At the RPBE//rev-vdW-DF2 level, CF₂O* dissociation to CF₂* + O* at the (110) surface of molybdenum shows a transition-state energy relative to the adsorbed reactant of 0.12 eV and a transition-state energy relative to the gas-phase reactant of -0.38 eV. At the HISS level, oxygen vacancy (V_O) in low-density amorphous InGaZnO₄ (ρ = 4.75 g/cm³) (168-atom sample no. 7, Fermi level at the conduction band minimum, against ½O2) (remark: a learned potential made the glass; not checked against measurements) shows a sum of the lowest formation energy and the long-range migration barrier, charge +2 of 5.35 eV. According to r2SCAN with HSE06 band edges, a K-on-Al substitution in B3 aluminum arsenide has a most positive stable charge of 1 e and a lower limit of the stable charge states of -2 e. According to r2SCAN+rVV10 with HSE06 band edges, a Re-on-Mo substitution in 3R-molybdenum disulfide has a most positive stable charge of 1 e and a lower limit of the stable charge states of 0.00 e.